Calculated properties

HfPd (Pm-3m), (111) surface, ending in Hf over Pd / DFT-r2SCAN / WF 3.19 eV
Sr2RhIrO6 (C2/m), (310) surface, ending in Sr over O / DFT-r2SCAN / WF 3.41 eV
Co4ZnSi3 (cobalt zinc silicide) (R3), (01-12) surface plane, terminated by Si over CoSi and, on the other side, terminated by Zn over CoSi / DFT-r2SCAN / mean E_surf 2.20 J/m2 / average isotropic surface stress (positive = tensile) 2.4 N/m
InAg2BS4(110) surface (I-4), terminated by AgBS2 over S, from the bulk band edges / DFT-r2SCAN / electron affinity χ 4.52 eV